First-principles data

Formula & Symmetry & System & Theory & Theoretical energy gap [eV] \\
\hline
CaO$_{4}$Br$_{2}$ & No. 68 & cell parameters taken from SrO$_{4}$Br$_{2}$ & DD-RSH-CAM & 5.68 \\